{"formula": "K2CuNbSe4 (potassium copper niobium selenide)", "sg": "Fddd, #70", "case": "(010) surface, 6.7 Å thick layer", "xc": "HSE", "ionization potential (IP) [eV]": 5.10}
{"formula": "Y6NiBr10 (yttrium nickel bromide)", "sg": "P-1, #2", "case": "(010) surface, 8.1 Å thick layer", "xc": "MS-B86bl", "ionization potential (IP) [eV]": 3.85}
{"formula": "ordered Al0.25In0.75N", "sg": "Pm-3m, #221", "xc": "r²SCAN", "V/N [Å^3/atom]": 11.8}
{"formula": "ThPt2B2C(100) surface", "sg": "I4/mmm, #139", "case": "3.8 Å thick layer", "xc": "r²SCAN", "average nearest-neighbor distance [Å]": 1.876, "film thickness measured between the outermost atomic centers [Å]": 2.183, "minimum distance between any two atoms [Å]": 1.520}
{"formula": "Ca2LaTaO6 (calcium lanthanum tantalum oxide)", "sg": "C2/m, #12", "case": "(010) surface, 8.8 Å thick layer", "xc": "HISS", "remark": "doubtful: the cells may differ in a second way, such as a distortion that only some of them made, so their differences needn't come from the stated change", "E_vac − E_CBM [eV]": 3.24}
{"formula": "Heusler TiFe2Si(110) surface", "case": "4.0 Å thick layer", "xc": "r2SCAN+rVV10", "remark": "doubtful", "E_surf [J/m^2]": 2.73}
{"formula": "Mn2FeNi", "sg": "I-4m2", "case": "(100) surface, 7.0 Å film", "xc": "GGA-PBEsol", "remark": "doubtful", "vacuum work function [eV]": 4.53}
{"formula": "FeGeOS", "sg": "P212121", "case": "(010) surface, 7.2 Å film", "xc": "rev-vdW-DF2+U", "theoretical band gap [eV]": 0.00}
{"formula": "MoRu6Al5 intermetallic", "sg": "Immm, #71", "case": "substitutional Fe impurity at the Ru site (next to 7 Al and 1 Mo), 1 out of 12", "xc": "HSE", "density of states within about 0.4 eV of the Fermi energy [states/eV per atom]": 0.286}
{"formula": "Fe6CoPt2Ni", "sg": "P4mm", "xc": "r²SCAN", "V/N [Å^3/atom]": 12.5}
{"formula": "MgBeSe2 (magnesium beryllium selenide)", "sg": "Cm, #8", "xc": "r2SCAN+D3(BJ)-ATM", "V/N [Å^3/atom]": 21.1}
{"formula": "SrPtNiGa2", "sg": "P4/nmm", "case": "neutral Sr interstitial, 30-atom cell, from the pure elements", "xc": "r²SCAN", "ΔEf [eV]": 3.53}
{"formula": "UNCl", "sg": "P4/nmm", "case": "C substituting for N, 1 in 8", "xc": "HSE", "net μ_spin per cell [μB]": 15, "largest atomic spin magnetic moment [μB]": 1.902}
{"formula": "In5GaTeSe5", "sg": "P3m1, #156", "case": "neutral In vacancy defect (site 1 of 5), supercell size: 36 atoms, reference: pure elements", "xc": "r2SCAN+D3(BJ)", "ΔEf [eV]": 2.12}
{"formula": "PtBiSb (platinum bismuth antimonide)", "sg": "P213, #198", "case": "(001) surface, 13.2 Å thick layer", "xc": "GAM", "density of states within about 0.2 eV of the Fermi energy [states/eV per atom]": 0.381}
{"formula": "NiAl5 intermetallic", "sg": "P-3m1, #164", "case": "(10-10) surface, 7.3 Å thick layer", "xc": "HSE", "density of states within about 0.2 eV of the Fermi energy [states/eV per atom]": 0.344}
{"formula": "SrCaSi", "sg": "F-43m", "case": "neutral Sr vacancy, 24-atom cell", "xc": "HSE", "net μ_spin per cell [μB]": 2, "largest atomic spin magnetic moment [μB]": 0.225}
{"formula": "Rh4Ni intermetallic", "sg": "Immm, #71", "xc": "GGA-PBEsol", "V/N [Å^3/atom]": 13.0}
{"formula": "LaRhPF", "sg": "P4/nmm", "xc": "PBEsol+DMFT", "largest paramagnetic-state d-shell local moment at long times [μB]": 0.090, "largest instantaneous d-shell magnetic moment [μB]": 1.216, "quasiparticle mass enhancement": 1.103}
{"formula": "BaCaZnSb2", "sg": "Cmc21", "case": "Ge substituting for Sb (8-fold site), 1 in 12", "xc": "vdW-DF2", "remark": "doubtful: it includes the strain energy of another functional's geometry", "energy of substitution [eV]": 1.03}
{"formula": "Hf3Pt2PdZnIn2(010) surface", "sg": "Amm2, #38", "case": "12.9 Å thick layer", "xc": "vdW-DF-cx", "remark": "doubtful: it includes the strain energy of another functional's geometry", "E_surf [J/m^2]": 2.03}
{"formula": "UCu2Si2 (uranium copper silicide)", "sg": "P4/nmm, #129", "case": "neutral Si vacancy defect (5-fold site), 30-atom host supercell", "xc": "GGA-PBEsol", "mean outward relaxation of the nearest neighbours around the defect [Å]": -0.475, "greatest distance moved by any host atom [Å]": 1.709}
{"formula": "SrCuNiP2 (strontium copper nickel phosphide)", "sg": "I-4m2, #119", "case": "(100) surface, 10.0 Å thick layer", "xc": "HSEsol", "remark": "doubtful: it includes the strain energy of another functional's geometry", "E_surf [J/m^2]": 1.18}
{"formula": "ordered Cd0.2Zn0.8Se0.2Te0.8(11-20) surface", "sg": "R3m, #160", "case": "8.6 Å thick layer", "xc": "r2SCAN+SOC", "remark": "doubtful: it includes the strain energy of another functional's geometry", "E_surf [J/m^2]": 0.26}